Formula	Functional	Remark	Static relative permittivity εr
a-SiSbSe (atomic ratio Si:Sb:Se = 16:20:64)	DFT (r2SCAN)	a learned potential made the glass	14.7
amorphous Hf57Al43 oxynitride with 22% N	DFT (r2SCAN)	a learned potential made the glass	16.9
a-Ti–Hf–La–O (21.6 at.% Ti, 6.9 at.% Hf, 5.8 at.% La and 65.7 at.% O)	DFT (r2SCAN)	a learned potential made the glass	25.6
a-Zr–Ta–Al–Si–O (15.7 at.% Zr, 9.5 at.% Ta, 5.9 at.% Al, 1.6 at.% Si and 67.3 at.% O)	DFT (r2SCAN)	a learned potential made the glass	17.5